DFT results

According to r2SCAN, rhombohedral As2B4InP3 (R3m) has a D_calc of 4.453 g cm⁻³, a nearest-neighbor distance averaged over all atoms of 2.040 Å, a lattice parameter a of 3.252 Å, a c of 48.97 Å and an average nearest-neighbor distance at the 4-coordinate B site of 2.003 Å.

According to r2SCAN, Cd4S2SeTe (C2/m) has a D_calc of 6.527 g cm⁻³, a nearest-neighbor distance averaged over all atoms of 2.749 Å, a lattice parameter a of 13.34 Å, a cell parameter along the b axis of 3.993 Å, a c of 6.993 Å and a conventional unit-cell parameter β of 100.1 deg.

At the r2SCAN level, V2PdN (R-3m) shows a D_calc of 7.964 g cm⁻³, a nearest-neighbor distance averaged over all atoms of 2.161 Å, a lattice parameter a of 2.878 Å, a c of 19.38 Å and an average nearest-neighbor distance at the 3-coordinate V site of 1.970 Å.

At the r2SCAN level, tetragonal Au4InPbTi6 (I4/mmm) (remark: doubtful: the cells may be in different spin or electronic states, so their differences needn't come from the stated change) shows a D_calc of 10.93 g cm⁻³, a nearest-neighbor distance averaged over all atoms of 2.855 Å, a lattice parameter a of 4.189 Å, a c of 24.19 Å, an avg. distance from In to its 12 NNs of 3.013 Å and an avg. distance from Pb to its 12 NNs of 3.013 Å.

At the r2SCAN level, tetragonal Ge3Pb (P-4m2) shows a D_calc of 6.504 g cm⁻³, a nearest-neighbor distance averaged over all atoms of 2.561 Å, a lattice parameter a of 4.227 Å, a c of 6.073 Å and an average nearest-neighbor distance at the 4-coordinate Pb site of 2.695 Å.

At the PBEsol level, triclinic AgInMnS3 (P1) shows a D_calc of 4.617 g cm⁻³, a nearest-neighbor distance averaged over all atoms of 2.384 Å, a lattice parameter a of 3.963 Å, a cell parameter along the b axis of 5.659 Å, a c of 6.902 Å and an average nearest-neighbor distance at the 4-coordinate S site of 2.445 Å.

According to r2SCAN, Nb3Mo5 (Amm2) has a D_calc of 9.590 g cm⁻³, a nearest-neighbor distance averaged over all atoms of 2.748 Å, a lattice parameter a of 3.196 Å, a cell parameter along the b axis of 12.81 Å, a c of 6.417 Å and an average nearest-neighbor distance at the 14-coordinate Nb site of 2.967 Å.

At the r2SCAN level, monoclinic HfO7Si2Ta (C2) shows a D_calc of 6.777 g cm⁻³, a nearest-neighbor distance averaged over all atoms of 1.713 Å, a lattice parameter a of 6.621 Å, a cell parameter along the b axis of 7.834 Å, a c of 5.040 Å and a conventional unit-cell parameter β of 98.49 deg.

According to r2SCAN, RuRhNiAl3 (P4mm) has a D_calc of 7.442 g cm⁻³, a nearest-neighbor distance averaged over all atoms of 2.530 Å, a lattice parameter a of 2.978 Å, a c of 8.646 Å and an average nearest-neighbor distance at the 14-coordinate Rh site of 2.744 Å.

At the r2SCAN level, L12 Au3Ni shows a D_calc of 17.08 g cm⁻³, a nearest-neighbor distance averaged over all atoms of 2.816 Å, a lattice parameter a of 3.982 Å and a shortest Au–X distance (X any atom) of 2.816 Å.

At the r2SCAN level, monoclinic AgMoTaW (Pm) shows a D_calc of 14.19 g cm⁻³, a nearest-neighbor distance averaged over all atoms of 2.697 Å, a lattice parameter a of 2.706 Å, a cell parameter along the b axis of 4.499 Å, a c of 5.591 Å and a conventional unit-cell parameter β of 102.1 deg.

At the r2SCAN level, monoclinic AlBrCuGaS3 (Cm) shows a D_calc of 3.698 g cm⁻³, a nearest-neighbor distance averaged over all atoms of 2.264 Å, a lattice parameter a of 12.46 Å, a cell parameter along the b axis of 3.694 Å, a c of 6.644 Å and a conventional unit-cell parameter β of 98.97 deg.

At the PBEsol level, tetragonal AlNiRh2 (P4/mmm) shows a D_calc of 9.633 g cm⁻³, a nearest-neighbor distance averaged over all atoms of 2.538 Å and an avg. distance from Rh to its 12 NNs of 2.653 Å.

At the r2SCAN level, tetragonal BaPdSiZn2 (I4mm) shows a D_calc of 6.481 g cm⁻³, a nearest-neighbor distance averaged over all atoms of 2.696 Å, a lattice parameter a of 4.403 Å, a c of 10.64 Å and an average nearest-neighbor distance at the 5-coordinate Pd site of 2.635 Å.

At the r2SCAN level, cubic AlIrPtSc (F-43m) shows a D_calc of 12.32 g cm⁻³, a nearest-neighbor distance averaged over all atoms of 2.719 Å, a lattice parameter a of 6.280 Å and an average nearest-neighbor distance at the 8-coordinate Al site of 2.719 Å.

According to r2SCAN, Ru3Pd3Ge2Si (P-6) has a D_calc of 10.07 g cm⁻³, a nearest-neighbor distance averaged over all atoms of 2.452 Å, a lattice parameter a of 6.338 Å, a c of 3.771 Å and an average nearest-neighbor distance at the 12-coordinate Ru site of 2.744 Å.